| compound | symmetry | case | functional | result |
|---|---|---|---|---|
| SnPdLu | P31m, trigonal | Hf_{Lu}, 1 of 9 replaced | HISS | DOS near EF (about ±0.4 eV) 0.267 states/eV per atom |
| Ag3CuPd6Sr2 | P-6m2, hexagonal | - | BEEF-vdW | DOS near EF (about ±0.4 eV) 0.408 states/eV per atom; excess enthalpy over a mechanical mixture of P6/mmm SrPd3Cu2 and P6/mmm SrPd3Ag2 10.54 meV/atom |